DFT results

In the lab, CaTiO3 (Pnma) shows a band gap of 3.6 eV (approximate). At the HSE level, CaTiO3 (Imma) shows a theoretical widest gap near the Fermi level of 3.737 eV and a theoretical gap between filled and empty levels of 3.737 eV.
According to DSH, a vanadium-on-Mo substitution (site 2 of 2) in Ca3MoO6 (R-3) (1 in 4) has a theoretical widest gap near the Fermi level of 2.833 eV, a theoretical gap between filled and empty levels of 1.903 eV, a net spin moment of the cell of 1 μB and a largest spin moment on one atom of 0.215 μB.
According to HSE, the point defect Cd_Bi in LaCu2BiO2Se2 (P4mm) (1 in 4) has a theoretical widest gap near the Fermi level of 1.573 eV and a theoretical gap between filled and empty levels of 0.000 eV.
According to HSE, the point defect Cs_Rb in Rb2HfF6 (P-3m1) (1 in 6) has a theoretical widest gap near the Fermi level of 9.370 eV and a theoretical gap between filled and empty levels of 9.370 eV.
At the GW (G₀W₀@r2SCAN) level, CsKSeF6 (P312) shows a theoretical widest gap near the Fermi level of 7.775 eV and a theoretical gap between filled and empty levels of 7.775 eV.
Experimentally, undoped Rh2O3 (I, R-3c) has a band gap of 1.4 eV. At the r2SCAN0 level, the point defect S_O (site 1 of 2) in Rh2O3 (Pbcn) (1 in 24) shows a theoretical widest gap near the Fermi level of 3.492 eV and a theoretical gap between filled and empty levels of 3.492 eV.
According to HSE, ordered Ga0.25Al0.75Sb (Amm2) has a theoretical widest gap near the Fermi level of 1.150 eV and a theoretical gap between filled and empty levels of 1.150 eV.
At the HSE level, La2WO6 (P2_1/c) shows a theoretical widest gap near the Fermi level of 4.813 eV and a theoretical gap between filled and empty levels of 4.813 eV.